| formula | system | functional | minimum non-bonding separation of adsorbate N from surface Si [Å] | largest change in N–O bond distance upon adsorption [Å] |
|---|---|---|---|---|
| α-quartz SiO2(0001) (9.7 geminal silanols per nm²) with adsorbed NO | not dissociated, surface concentration 0.70E14 cm-2 | r²SCAN+rVV10 | 3.46 | -0.001 |